Computed values

We ran HSE on interstitial H near the SiO2 interfaces with the +c and −c polar faces of 4H-SiC (interface model 3) (1.2 Å into the amorphous SiO2 from interface 1, the Si face, (0001), of 4H-SiC against SiO2, bonded to 1 C at charge +1, bonded to 1 Si at charge -1) (remark: one site in one model; this method missed its lab check) and found that its transition level above valence band of amorphous SiO2 (0/-1) is 5.28 eV and its transition level below conduction band of amorphous SiO2 (0/-1) is 2.19 eV. We ran r²SCAN with semicore states on an O atom (bonded to 3 Ga at 1.81 to 1.94 Å) in amorphous Ga-Zn-O with Ga:Zn = 5:1 (defect-free, quenched sample 5) (remark: such values missed their lab check; a learned potential made the glass) and found that its quadrupole coupling C_Q of ¹⁷O is 5.03 MHz. We ran r²SCAN on an O atom (bonded to 3 In and 1 Zn; 3.46 Å from the defect) at an O vacancy (charge +2; the missing O was bonded to 1 In and 3 Zn; nearest metals Zn at 1.8 Å, Zn at 2.0 Å, In at 2.7 Å, Zn at 2.7 Å and In at 3.3 Å) in amorphous In-Zn-O with In:Zn = 2:1 (remark: such values missed their lab check; a learned potential made the glass) and found that its quadrupole coupling C_Q of ¹⁷O is -3.40 MHz and its field-gradient asymmetry η is 0.56. When an O atom (bonded to 1 In, 1 Ga and 1 Zn; 2.86 Å from the defect) at an O vacancy (charge 0; the missing O was bonded to 1 Ga and 2 Zn; nearest metals Ga at 1.4 Å, Zn at 1.5 Å, Zn at 2.1 Å, Zn at 3.1 Å and In at 3.5 Å) in amorphous InGaZnO_x (In/Ga/Zn molar ratio 2/1/3) is calculated with HSE06 on r²SCAN geometries (remark: such values missed their lab check; a learned potential made the glass), the quadrupole coupling C_Q of ¹⁷O is 3.38 MHz. We ran r²SCAN on HSE06 geometries on the copper-magnesium pair (Cu(i)–Mg(Si)) in alpha-quartz SiO2 (P3_221, No. 154) (charge +2, spin 3/2, about C1 symmetry, nucleus: O with 1 Si at 1.63 Å, 1 Cu at 1.85 Å and 1 Mg at 1.92 Å, 3.13 Å from the atom with the most spin) (remark: in a test radical the isotropic part was over 25% off the all-electron value) and found that its isotropic ¹⁷O hyperfine coupling a is -11.8 MHz and its axial ¹⁷O hyperfine coupling b (A∥ = a + 2b) is -5.62 MHz. When the ligand transfer F* + TaCl5 → Cl* + TaFCl4, which hands Cl to a top Al atom (originally bonded to 3 O and 3 F) on (0001) surface of fluorinated α-Al2O3, 15.3 F atoms/nm² (1.37 nm² cell) is calculated with HSE06-D3(BJ)//r²SCAN+rVV10 (remark: r2SCAN+rVV10 missed its lab check on barriers; a lower path may exist; a surface atom is also pulled from its site; the product has a lower form), the overall barrier (largest rise from any state to a later one, desorption included) is 3.06 eV. When the recoil ejection of HfF3 from the surface of reconstructed clean monoclinic HfO2(001) in which each replaced O then gave way to 2 F, at 2.8 per nm² (kick along the outward normal to the group HfF3 as a whole with ligands that it shared with its neighbours, which has 4 Hf-O and 3 F-Hf bonds to the surface and whose Hf lies 1.60 Å below the highest atom, 1.06 nm² cell at 0 K, one trajectory after a recoil of 30.52 eV) is calculated with r²SCAN molecular dynamics, the rise of the HfF3 (at 227.13 fs) is 6.52 Å and the rise of the HfF3 (at 260.18 fs) is 7.02 Å. When the band of the C-C stretch of CH3 bonded to C (mixed with the rock of CH3 bonded to C; O-C stretch of CH bonded to two C and O; the lower in wavenumber of 2 such; one mode per cell) at the reacting site after the step AlMe2(OiPr) → AlMe(OiPr)* + Me* on Mo(110) with no preadsorbed species (1.1 nm² cell) is calculated with rev-vdW-DF2 (remark: not checked against measurements; the product may have lower forms), the infrared intensity (per cell, field normal to the surface) is 0.4 km/mol. When the aqueous oxidation of the Si-Si bond of SiH3-SiH3 (a cluster model of silicon) by H2O2 with HCl (3 further explicit waters, etchant at 1 mol/L, its parts already together, multistep oxidation) is calculated with DLPNO-CCSD(T)/CBS//B3LYP-D4 plus ωB97M-V/SMD solvation (remark: this method missed its lab check; the vibrations don't confirm a saddle), the Gibbs energy of the first transition state relative to the separated reactants (Si-O forms, 25 °C) is 143.4 kJ/mol. When gaseous SbH2F (name: fluorodihydridoantimony) is calculated with G0W0@ωB97X-D3(BJ)//ωB97X-D3(BJ) (remark: not checked against measurements), the binding energy of occupied level 2 (counted from the highest, with levels of like energy grouped) is 12.4 eV, the binding energy of occupied level 3 (counted from the highest, with levels of like energy grouped) is 14.4 eV, the binding energy of occupied level 4 (counted from the highest, with levels of like energy grouped) is 14.8 eV, the binding energy of occupied level 5 (counted from the highest, with levels of like energy grouped) is 19.2 eV and the binding energy of occupied level 6 (counted from the highest, with levels of like energy grouped) is 35.4 eV. When the product complex in the Rh(CH2CHCH2)2(SiCl3) + SiCl3CH2CHCH2 silylation channel of the gas-phase Rh(CH2CHCH2)3 + Si2Cl6 reaction (singlet) is calculated with PBE0-D3(BJ)//ωB97X-D3(BJ) (remark: not checked against measurements), the enthalpy at 298 K relative to the separated reactants is -146.6 kJ/mol. When the removal of one surface atom as SiH4(g) on initially adsorbate-free p(2×2) buckled-dimer Si0.5Ge0.5(100), bearing 4.9 adsorbed H atoms per nm² (1.23 nm² cell) is calculated with HSE06//r²SCAN+rVV10 (remark: not checked against measurements; an upper bound; one random arrangement of the alloy), the removal energy (at the easiest site found, with any ligands taken from the surface) is 4.13 eV. When the silicon-fluorine pair (Si(La)–F(O)) in A-La2O3 (charge +1, spin 1/2, on the O site with 6 La at a mean 2.73 Å, about C1 symmetry, nucleus: La with 7 O at 2.34 to 2.79 Å, 3.85 Å from the atom with the most spin) is calculated with HSE (remark: this charge is never the stable one; the cell is far too small for this state), the net spin on the atom (in its Voronoi cell) is 0.005 electrons, the net d spin on the atom (in its PAW sphere) is 0.003 electrons and the net f spin on the atom (in its PAW sphere) is 0.002 electrons. We ran RPBE//r²SCAN+rVV10 on the reaction HF(g) → F(surface) + 1/2 H2(g) on TaN(100) slab (cubic polymorph), initially bare, with F surface coverage of 20.8 atoms per square nanometre (0.77 nm² cell) (remark: not checked against measurements; a rebuilt layer, which a real surface needn't reach; r2SCAN+rVV10's magnetism here may be an artefact; the slab may be too thin; the starting surface has a lower form) and found that its mean reaction energy (from zero up to this coverage) is -1.49 eV. We ran r²SCAN molecular dynamics on a recoiling Sb atom in Sb2Te3 (tetradymite structure, bonded to 6 Te, 140-atom cell at 0 K, at r2SCAN+rVV10's lattice, kicked along [-1 0.13 0.87 0.07], 18° from pointing at a bonded neighbour, on a line that passes 0.9 Å from the Te atom 2.8 Å ahead) and found that its farthest excursion of the struck atom (after a recoil of 24.8 eV) is 3.73 Å, its farthest excursion of the struck atom (after a recoil of 29.7 eV) is 4.02 Å, its farthest excursion of the struck atom (after a recoil of 32.6 eV) is 4.36 Å and its farthest excursion of the struck atom (after a recoil of 35.7 eV) is 4.97 Å. When a Zn atom (bonded to 4 O; 3.51 Å from the defect) at an O vacancy holding one H (charge +1; as H on metal; the missing O was bonded to 1 Ga and 3 Zn; nearest metals Ga at 1.8 Å, Zn at 2.1 Å, Zn at 2.6 Å, Zn at 2.8 Å and Ga at 3.2 Å) in amorphous Ga-Zn oxide (Ga:Zn = 1:5) is calculated with r²SCAN (remark: not checked against measurements; a learned potential made the glass; without the cell's charged background, about 0.2 eV higher per unit of positive charge; with the core hole its sign may differ), the initial-state Zn 1s binding-energy shift (relative to its element's mean in the defect-free film) is 0.22 eV and the initial-state Zn 1s binding-energy shift (relative to the same atom without the defect) is 0.30 eV. We ran HSE06-D3(BJ)//r²SCAN+rVV10 on the reaction NH2* + H2O2 → OOH* + NH3 (surface group's replacement) on AlN(10-10) surface with one NH2 bonded to each topmost Al atom and one H to each topmost N atom (0.93 nm² cell) (remark: not checked against measurements; other bonds change too) and found that its activation barrier (from the adsorbed state) is 0.82 eV, its transition-state energy (relative to the separated reactants) is 0.07 eV and its reverse barrier (from an intermediate) is 0.21 eV. When a Hf atom (bonded to O and 7 C, and to 3 Ru of the surface) of intact adsorbed Hf(MeCp)2Me(OMe) on bare Ru(0001) (coverage 0.63 per nm²) is calculated with PBEsol ΔSCF on r²SCAN+rVV10 geometries (remark: its lab check passed, but had no case like this; partly dissociated, with a bond stretched by over 18%; its calibration, in a metal, may not carry over; at best metastable, as a reacted form is lower; less sure for a transition metal in a compound), the core-level Hf 4f7/2 binding energy (from the Fermi level, calibrated to one measured line) is 15.30 eV. When an iridium dopant on an aluminum site (Ir(Al)) in RuAl (Pm-3m, No. 221) is calculated with PBEsol on r²SCAN geometries (remark: not checked against measurements), the solution energy (against bulk Ir and bulk Al) is 2.14 eV. When scission of surface-bound CHCHCCCHCHCCH into surface-bound CHCCHCHCC and C2H2 on Rh(100) is calculated with rev-vdW-DF2 (remark: not checked against measurements), the reaction energy (each species adsorbed separately) is -0.47 eV. When the ligand transfer O* + SiF4 → O-SiF3* + F*, which hands F to a top Y atom (originally bonded to 5 O) on bare bixbyite Y2O3(111) (1.94 nm² cell) is calculated with HSE06-D3(BJ)//r²SCAN+rVV10 (remark: not checked against measurements; the barrier may be largely the molecule's release from another site; the ligand ends on another atom), the activation barrier (from the adsorbed state) is 0.32 eV, the transition-state energy (relative to the separated reactants) is -2.18 eV and the reverse barrier is 0.67 eV. When an O vacancy with added 2 H near the interface of SiO2 on Si(001) (model 3) (1.8 Å into the amorphous SiO2 from interface 1) is calculated with HSE (remark: one site in one model; its depth differs with its charge; not checked against measurements), the binding energy (positive if bound) relative to 2 separate atoms of interstitial H 5.4 Å into the amorphous SiO2 (Fermi level at the VBM of Si) is 1.63 eV, the binding energy (positive if bound) relative to 2 separate atoms of interstitial H 5.4 Å into the amorphous SiO2 (Fermi level at mid-gap of Si) is 2.75 eV and the binding energy (positive if bound) relative to 2 separate atoms of interstitial H 5.4 Å into the amorphous SiO2 (Fermi level at the CBM of Si) is 3.86 eV. When the 36 Ga atoms in amorphous InGaZnO_x (In/Ga/Zn molar ratio 1/2/1) (defect-free, quenched sample 8) is calculated with LAK on r²SCAN geometries (remark: such values missed their lab check; a learned potential made the glass), the mean size of the quadrupole coupling C_Q of ⁷¹Ga (over all) is 14.4 MHz, the mean size of the quadrupole coupling C_Q of ⁷¹Ga (over the 18 bonded to 4 O) is 14.6 MHz and the mean size of the quadrupole coupling C_Q of ⁷¹Ga (over the 16 bonded to 5 O) is 14.0 MHz. We ran r²SCAN on the Ni-C pair (Ni on Cu's site and interstitial C) in Cu (Fm-3m) (108-site supercell) (remark: not checked against measurements) and found that its binding energy (of the most stable configuration found, positive if they attract) is 0.527 eV.